We ran hybrid DFT (HSE06) on an Al atom (bonded to 3 O at 1.74 to 1.81 Å and 1 Al at 2.69 Å; 1.5 Å from the defect's centre; 0.9 Å into the amorphous Al2O3 from the interface) at an O vacancy (charge 0; 1.9 Å into the amorphous Al2O3 from the interface) in a stack of amorphous Al$_2$O$_3$ on the (001) surface of bixbyite In$_2$O$_3$ (remark: one small model of the interface) and found that its IAO atomic charge of aluminum in the electronic ground state is 0.96 e. When an Al atom (bonded to 5 O at 1.75 to 2.08 Å; bonded to the added O; 2.1 Å into the amorphous Al2O3 from the interface) at interstitial O (charge -2; 0.3 Å into the amorphous Al2O3 from the interface) in a stack of a-Al$_2$O$_3$-coated a-InGaZn$_4$O$_7$ is calculated with hybrid DFT (HSE06) (remark: one small model of the interface; includes a wider rearrangement of the stack; atoms move off their sites), the IAO atomic charge of aluminum in the electronic ground state is 1.32 e.